First-principles data

Q: What does r2SCAN give for Nb5Ga3H (I4/mcm) (no spin)?
A: The calculated band gap is 0.00 eV.

Q: What does r2SCAN give for Ti₃Be₂Si₃ (Cmcm, no. 63)?
A: The bulk modulus is 149 GPa.